DFT results

* Ru (0001), bare, reaction RuCp2 → C10H9Ru* + H* (by C-H scission; RuCp2 = bis(cyclopentadienyl)ruthenium) at a full inhibitor layer of bis(dimethylamino)dimethylsilane (bound by SiMe2(NMe2)2 → SiC6H17N2* + ½ H2; 1.9 per nm²), less one molecule per cell,, in-plane cell area 1.57 nm², pressure of the gas 10 Pa: transition-state theory on rev-vdW-DF2//r2SCAN+rVV10 (remark: not checked against measurements; assumes that the H is carried off; from a constrained structure, not a true saddle; the top may be a constrained point on the way into the layer; with estimated vibrations) log10 of the net rate per site in s⁻¹ at 150 °C, ignoring competing reactions 4.2, log10 of the net rate per site in s⁻¹ at 250 °C, ignoring competing reactions 4.1, log10 of the net rate per site in s⁻¹ at 350 °C, ignoring competing reactions 3.7
* amorphous Al2O3 with 7.2 OH/nm², reaction Mo(CO)6 → Mo(CO)5* + CO at a full inhibitor layer of ethanol (bound by EtOH + OH* → C2H5O* + H2O; 5.4 per nm²), in-plane cell area 1.11 nm², pressure of the gas 10 Pa: transition-state theory on rev-vdW-DF2//r2SCAN+rVV10 (remark: not checked against measurements; a higher saddle may lie on the way; a surface atom is drawn up, over an unknown barrier; an unconfirmed saddle; one patch of a glass that a learned potential made; the slab has a lower form; with estimated vibrations) lg(k/s⁻¹) for the reaction starting from the adsorbed state, 250 °C -16.2
* reaction CH2CH* → CH2C* + H* on Si-terminated ZrSi2(021) (axes c < a < b): harmonic transition-state theory on r2SCAN+rVV10//rev-vdW-DF2 (remark: the same calculation in rev-vdW-DF2 missed its lab check on barriers) log10 of the forward rate coefficient in s⁻¹ at 200 °C 3.8, log10 of the forward rate coefficient in s⁻¹ at 300 °C 5.4, log10 of the forward rate coefficient in s⁻¹ at 400 °C 6.5, log10 of the reverse rate constant in s⁻¹ at 300 °C, per site at unit coverages 7.3
* wurtzite AlN with Sc on 4.17% of the cation sites, stress-free, one quasi-random Al46Sc2N48 cell, single domain: HSE06 e33 1.63 C/m2, e31 -0.62 C/m2, e15 -0.32 C/m2, e31,f -1.15 C/m2
* the 180° domain wall on (100) in polar orthorhombic (Pca21) HfO2, with the tetragonal pattern reversed and the polar layers in register, strained across the polar axis by +3% along a and 0% along b: r2SCAN+rVV10 (remark: not checked against measurements) computed E_g (of a single domain, on the supercell's k-mesh) 4.98 eV, computed E_g (with the walls, on the supercell's k-mesh) 4.59 eV, valence-band offset relative to a single domain 0.28 eV, conduction band offset relative to a single domain -0.11 eV
* amorphous In-Zn oxide (In:Zn = 2:1), In atom (bonded to 5 O; 3.26 Å from the defect) at interstitial H (charge -1; as a hydroxyl; nearest metals In at 2.5 Å, Zn at 2.6 Å, In at 2.7 Å, In at 2.9 Å and In at 2.9 Å): LAK on r2SCAN geometries (remark: such values missed their lab check, which had only other elements; a learned potential made the glass; it may ionize in a larger cell; metals trap two of the electrons, and in HSE06 such forms are almost never as stable as charge +1; includes a lasting rearrangement of the glass) ¹¹⁵In quadrupolar coupling constant C_Q -132 MHz
* Σ13(510)[001] symmetric tilt GB in fcc Cu: r2SCAN radius of the largest empty sphere, measured to the nearest atom center 2.04 Å
* InGaZnO4 (amorphous), Zn atom (bonded to 4 O; 3.60 Å from the defect) at an O vacancy holding two H (charge 0; as two H on metals; the missing O was bonded to 1 Ga and 2 Zn; nearest metals Zn at 1.5 Å, Zn at 2.7 Å, Zn at 2.8 Å, Zn at 3.5 Å and Ga at 3.5 Å): LAK on r2SCAN geometries (remark: such values missed their lab check; a learned potential made the glass; the structure isn't a minimum in HSE06; includes a lasting rearrangement of the glass) ⁶⁷Zn quadrupole coupling constant (C_Q) 41.3 MHz